Computed values

tetragonal CoNi2Zn (I4/mmm), (1 0 0) slab, d_slab = 5.3 Å / LDA / near-Fermi-level density of states (DOS, window half-width ≈ 0.2 eV): 1.551 states/eV per atom / spin polarisation near the Fermi level: -76.24 % / largest local magnetic moment (spin contribution): 1.843 μ_B